Calculated properties

With r²SCAN+rVV10, we obtain for a 2D sheet of WMoTe₄ (Pmn2₁) (2 layers) a vacuum work function of 4.71 eV.
With DFT-LDA, we obtain for a film with its surfaces parallel to the (100) planes of HfWNi₄ (about 8 Å thick ({001} on the underlying tetragonal axes), with Fe for the outermost Ni) a vacuum work function of 4.14 eV.
With DFT (PBEsol), we obtain for a film with its surfaces parallel to the (10-10) planes of ScAgGe (about 8 Å thick (on the ordered crystal's own axes)) a vacuum work function of 3.84 eV.
With DFT-LDA, we obtain for a film with its surfaces parallel to the (001) planes of Sn (about 9 Å thick, with Si for the outermost Sn) a vacuum work function of 4.21 eV.
Calculations on a (1 0 0)-oriented surface of FeCoNi (I4mm) (3.7 Å film) with DFT (PBE) yield a vacuum work function of 4.32 eV.
With DFT (PBE), we obtain for a film with its surfaces parallel to the (100) planes of Pt₂GeSi (about 7 Å thick ({110} on the underlying tetragonal axes), with Zr for the outermost Ge) a vacuum work function of 3.10 eV.
Calculations on a 2D sheet of C (R-3m) (1 layer) with r2SCAN meta-GGA (remark: doubtful) yield a vacuum work function of 4.30 eV. Experiment gives C (graphene) a work function of 4.56 eV (monolayer, one layer, transferred onto Al2O3/Al foil, KPFM).
With r²SCAN+rVV10, we obtain for Pb incorporated on the Sb sublattice (Pb_Sb) (site 2 of 2) in a sheet of BiSb₃O₄Br₄ (1 in 6) (remark: doubtful) a vacuum work function of 6.85 eV.
Calculations on a (1 1 0)-oriented surface of tetragonal LaC₂ (I4/mmm) (11.2 Å film) with DFT (PBE) yield a vacuum work function of 2.39 eV.
Calculations on the (010) surface of Ni2GeSi (Pmc21) (11.2 Å film) with DFT (PBEsol) yield a vacuum work function of 4.47 eV.
With DFT (PBEsol), we obtain for a (0 0 1)-oriented surface of Ir₃Pt (Pmmn) (10.9 Å film) a vacuum work function of 4.97 eV.
With DFT (PBEsol), we obtain for the (001) surface of orthorhombic NiGe (Pnma) (8.6 Å film) a vacuum work function of 4.56 eV.
With DFT (PBE), we obtain for the (110) surface of Mn2NiZn (P4/mmm) (8.2 Å film) a vacuum work function of 4.13 eV.
Calculations on a (0001)-oriented surface of ZnAg₃ (P6₃/mmc) (4.6 Å film) with DFT (PBEsol) (remark: doubtful) yield a vacuum work function of 4.47 eV.
Calculations on a (11-20)-oriented surface of TiMoAlC (P-3m1) (6.0 Å film) with r2SCAN meta-GGA yield a vacuum work function of 3.61 eV.
Calculations on the (001) surface of CoNi2Si6 (Immm) (17.1 Å film) with r2SCAN meta-GGA yield a vacuum work function of 4.81 eV.